Computed values

[LDA] MnNiSe2 in #164 (remark: doubtful): calculated band gap = 0.00 eV
[TASK] ErIr2Si2 in #139, Rh_Ir center, 10% Rh doping (remark: doubtful: the cells may be in different spin or electronic states, so their differences needn't come from the stated change): density of states N(E) averaged over approximately EF ± 0.4 eV = 0.748 states/eV per atom, DOS spin polarization near EF = -65.34 %, total spin moment per cell = 14.04 μ_B, max. atomic spin moment ms = 2.746 μ_B
[HSEsol] BiTe2Br4 in #2, Sb_Te center (site 2 of 2), on 1 of 8 sublattice sites: calculated occupied-unoccupied gap = 0.816 eV, total spin moment per cell = 1 μ_B, max. atomic spin moment ms = 0.324 μ_B
[optB88-vdW] CrSnO4 in #119, Cr_i^0 center, 30-atom supercell, elemental reference states (remark: doubtful: it includes the strain energy of another functional's geometry): formation energy E_f = -1.74 eV
[HSE06] Y3Ir2NiAl3 in #157, Al_i^0 center, 27-atom supercell, elemental reference states (remark: doubtful: it includes the strain energy of another functional's geometry): formation energy E_f = 1.81 eV
[r²SCAN+SOC] Ti4C3Bi in #166, (11-20)-oriented surface, film thickness 7.9 Å: density of states N(E) averaged over approximately EF ± 0.2 eV = 0.573 states/eV per atom
[MACE-MPA-0 (machine-learned potential)] IrCu3 in R-3m: atomic volume = 12.8 A^3/atom
[PBEsol] Pd2Au3CuSn6 in C2/m, (110) surface, 8.2 Å film: surface energy σ = 0.95 J/m^2
[vdW-DF-cx] TaNb2Mo5 in #69: density of states N(E) averaged over approximately EF ± 0.4 eV = 0.599 states/eV per atom
[HISS] Cu2HgGeS3Se in Cm, (010) surface, 3.9 Å film (remark: doubtful: it includes the strain energy of another functional's geometry): surface energy σ = 0.44 J/m^2
[r²SCAN+SOC] Y5ZrSb6 in #12, (010)-oriented surface, film thickness 6.4 Å: work function = 3.51 eV
[PBEsol] RbZn2BO3Br2 in #155, Se_Br center, on 1 of 8 sublattice sites: total spin moment per cell = 1 μ_B, max. atomic spin moment ms = 0.499 μ_B